First-principles data

| formula | space group | functional | result |
|---|---|---|---|
| La4NiAl3O12 | I4/mmm, #139 | r2SCAN+U | electron DOS mass mde 5.0 mₑ; effective density of states at the conduction band edge at 300 K 2.8e+20 per cm³; CB1–CB2 separation within the CBM spin channel 1.51 eV; effective mass of holes 2.2 mₑ; mh* (DOS) 3.2 mₑ; effective density of states in the valence band at 300 K 1.5e+20 per cm³ |
| KGaGe | P-6m2, #187 | r²SCAN | electron DOS mass mde 1.1 mₑ; effective density of states at the conduction band edge at 300 K 2.8e+19 per cm³; energy separation to the next conduction band 1.42 eV; effective mass of holes 0.34 mₑ; mh* (DOS) 1.3 mₑ; effective density of states in the valence band at 300 K 3.7e+19 per cm³ |
| K2Cd(SeO4)2·2H2O | P-1 | r²SCAN | electron DOS mass mde 0.51 mₑ; effective density of states at the conduction band edge at 300 K 9.1e+18 per cm³; energy separation to the next conduction band 1.40 eV; effective mass of holes 7.2 mₑ; mh* (DOS) 5.9 mₑ; effective density of states in the valence band at 300 K 3.6e+20 per cm³ |
| C14H13IN2O5 | Cc, #9 | r2SCAN+rVV10 | electron DOS mass mde 12 mₑ; effective density of states at the conduction band edge at 300 K 1.1e+21 per cm³; energy separation to the next conduction band 0.02 eV; effective mass of holes 11 mₑ; mh* (DOS) 9.3 mₑ; effective density of states in the valence band at 300 K 7.1e+20 per cm³ |
| Pb6Se5S | C2/m, #12 | r2SCAN+rVV10 | electron DOS mass mde 0.38 mₑ; effective density of states at the conduction band edge at 300 K 5.9e+18 per cm³; energy separation to the next conduction band 0.90 eV; effective mass of holes 0.15 mₑ; mh* (DOS) 0.35 mₑ; effective density of states in the valence band at 300 K 5.2e+18 per cm³ |
| RbLiB2Cl8 | R-3, #148 | r²SCAN | electron DOS mass mde 7.0 mₑ; effective density of states at the conduction band edge at 300 K 4.7e+20 per cm³; energy separation to the next conduction band 0.00 eV; effective mass of holes 6.9 mₑ; mh* (DOS) 17 mₑ; effective density of states in the valence band at 300 K 1.8e+21 per cm³ |
| NaLiFeCl4 | Imma, #74 | r2SCAN+U | electron DOS mass mde 25 mₑ; effective density of states at the conduction band edge at 300 K 3.1e+21 per cm³; CB1–CB2 separation within the CBM spin channel 0.00 eV; effective mass of holes 32 mₑ; mh* (DOS) 14 mₑ; effective density of states in the valence band at 300 K 1.4e+21 per cm³ |
| CsBiBe2Br8 | R-3 | r2SCAN+rVV10 | electron DOS mass mde 5.2 mₑ; effective density of states at the conduction band edge at 300 K 3e+20 per cm³; energy separation to the next conduction band 0.00 eV; effective mass of holes 5.7 mₑ; mh* (DOS) 12 mₑ; effective density of states in the valence band at 300 K 1.1e+21 per cm³ |